Simulation summary

Within r²SCAN+rVV10, a film of strontium titanate (110) on AlInP$_2$ (100) [zincblende (110)] is found to have a work per unit area to separate the interface into two free surfaces of 1.74 J m-2, a shortest nearest-neighbor distance across the interface of 1.82 Å and an interface dipole (ID) of -2.13 eV.
scandium (0001)/K-terminated potassium magnesium fluoride (001) was studied in r²SCAN+rVV10 (remark: this method failed a lab check: a work of adhesion's change between two substrates), where its reversible work per unit area to separate the interface into two free surfaces equals 0.630 J m-2, its interfacial work of adhesion (bounded above by 2γ of the metal) equals 0.628 J m-2 and its equilibrium contact angle equals 126 °.
a film of discandium carbide (0001) on Nb$_5$Se$_4$ (110) was studied in r²SCAN+rVV10, where its work per unit area to separate the interface into two free surfaces equals 2.00 J m-2, its shortest nearest-neighbor distance across the interface equals 2.60 Å and its contact potential difference V$_{CPD}$ equals 0.239 eV.
a film of zirconium (0001) on iron (110) was studied in r²SCAN+rVV10, where its work per unit area to separate the interface into two free surfaces equals 4.37 J m-2, its shortest nearest-neighbor distance across the interface equals 2.55 Å and its contact potential difference V$_{CPD}$ equals -0.638 eV.